Q: What does r²SCAN give for Nb3Fe2Cu (space group P4/mmm)?
A: The total magnetic moment per atom is 0.4 μB/atom.

Q: What does GGA-PBEsol give for Fe7Ni (space group Pmmm) (-2.25% biaxial strain in the (001) plane)?
A: The total magnetic moment per atom is 2.1 μB/atom.

Q: What does GGA-PBEsol give for Co3Sn2AgIn2 (space group R3m) (on the lattice of Co3Ni2AgIn2)?
A: The total magnetic moment per atom is 0.1 μB/atom.

Task: estimate the HSEsol result for Fe2TeS6 (space group P4_2/mnm) (10 GPa).
Answer: total magnetic moment per atom 0.3 μB/atom

Task: estimate the mBJ result for monoclinic ferric niobate (space group P2/c) (-2% isotropic strain within the (001) plane).
Answer: total magnetic moment per atom 0.8 μB/atom

Task: estimate the r²SCAN result for Cu3As2O8 (space group P-1) (under uniaxial strain of -2.25% in the [100] direction) (remark: not the ground state).
Answer: total magnetic moment per atom 0.2 μB/atom

Q: What does r²SCAN+SOC give for SnVMoS6 (space group P3m1) (4 GPa)?
A: The total magnetic moment per atom is 0.1 μB/atom.

Task: estimate the MS2 result for HfTa2VO8 (space group C222) (9 GPa).
Answer: total magnetic moment per atom 0.2 μB/atom

Task: estimate the MS-PBEl result for K2IrCl2Br4 (space group I4/mmm).
Answer: total magnetic moment per atom 0.1 μB/atom

Task: estimate the DFT-LDA result for MnIrBi3 (space group Cmmm).
Answer: total magnetic moment per atom 0.8 μB/atom

Task: estimate the DFT-LDA result for MgCoC4N4Se4 (space group I-4).
Answer: total magnetic moment per atom 0.2 μB/atom

Q: What does DFT-LDA give for Co2Sn3 (space group P-4c2) (+2% biaxial strain in the (001) plane) (remark: doubtful)?
A: The total magnetic moment per atom is 0.2 μB/atom.

Q: What does GGA-PBEsol give for Rb2AgCrI6 (space group P-3m1) (spins alternating (10-10) planes)?
A: The total magnetic moment per atom is 0.0 μB/atom.

Task: estimate the BEEF-vdW result for AgMnZnAsTe4 (space group I-4) (lattice fixed to that of AgLiMnAsTe4).
Answer: total magnetic moment per atom 0.6 μB/atom

Q: What does r²SCAN+SOC give for antiperovskite tetracobalt nitride?
A: The total magnetic moment per atom is 1.3 μB/atom.

Task: estimate the DFT-LDA result for MnO4 (space group P2/m) (FM).
Answer: total magnetic moment per atom 0.2 μB/atom